First-principles data

[LAK on r²SCAN geometries] amorphous oxide with a metal composition of In:Ga:Zn = 1:1:2, Ga atom (neighbours O at 1.85, 1.88 and 1.90 Å; nearest metal Ga at 3.14 Å; 1.73 Å from the defect) with the most spin in its sphere at an O vacancy (charge +1; the missing O was bonded to 2 Ga and 1 Zn; nearest metals Ga at 1.7 Å, Ga at 2.2 Å, Ga at 3.1 Å, Zn at 3.3 Å and Zn at 3.4 Å) (remark: a learned potential made the glass; this form is never the stable one in HSE06): s-orbital spin population in the atom's PAW sphere = 0.075 electrons, np↑ − np↓ within the atomic PAW sphere = 0.070 electrons, d-orbital spin population in the atom's PAW sphere = 0.008 electrons
[r²SCAN+rVV10] bare TiN(100), reaction RuO4 → RuO3* + O* at a full inhibitor layer of pivalic acid (bound by tBuCOOH → C5H9O2* + ½ H2; 3.9 per nm²), 1.78 nm² cell (remark: not checked against measurements; the reference layer relaxed to a lower form): reaction energy with the products still adsorbed, referenced to the separated reactants = -3.58 eV
[r²SCAN+rVV10] tetragonal (P42/nmc) ZrO2 with Ce on 12.5% of the cation sites, stress-free, one quasi-random Zr28Ce4O64 cell (remark: this method missed its lab check): total energy difference with respect to the polar Pca2_1 polymorph = 7.2 meV per formula unit
[ωB97M-V//ωB97X-D3(BJ)] dissociative attachment of an electron to an isolated TaCl₄(NSi₂H₆) molecule to give atomic chlorine and the rearranged anion TaCl₃(NSi₂H₆)⁻ (remark: not checked against measurements): thermochemical threshold Eth(0 K) = 1.81 eV